First-principles data

bulk GaN (P63mc) in which mercury occupies 6.25% of the gallium positions (impurity density 2.7×10²¹ cm⁻³), neutral dopants on a regular lattice, r2SCAN cell of the dopant-free crystal, SOC off / TASK on r²SCAN geometries (remark: not checked against measurements; the valence band edge is ill-defined) / calculated centroid of the lowest minority-spin in-gap impurity band above the VBM: 0.08 eV / calculated E_min(IB, minority spin) − E_VBM for the lowest in-gap impurity band: -0.17 eV / calculated upper edge of the lowest impurity band for minority spin in the forbidden gap relative to the valence-band top: 0.89 eV / electron filling of the lowest-energy minority-spin impurity band in the bandgap: 84 % / Hg-projected weight of the lowest spin-minority gap impurity band: 18 % / lowest minority-spin in-gap IB weight on Hg's neighbors: 47 %
C-doped InAlP₂ (P-4m2, 3.12% of In sites substituted, 3.4×10²⁰ cm⁻³), ordered alloy host, neutral periodic dopants, undoped r2SCAN lattice kept, Wyckoff site symmetry m, no SOC / DFT-r2SCAN (remark: not checked against measurements; another form is close in energy, and other methods may prefer it) / calculated centroid of the lowest minority-spin in-gap impurity band above the VBM: 1.42 eV / calculated E_min(IB, minority spin) − E_VBM for the lowest in-gap impurity band: 1.31 eV / calculated upper edge of the lowest impurity band for minority spin in the forbidden gap relative to the valence-band top: 1.46 eV / electron filling of the lowest-energy minority-spin impurity band in the bandgap: 0.0 % / C-projected weight of the lowest spin-minority gap impurity band: 32 % / lowest minority-spin in-gap IB weight on C's neighbors: 19 %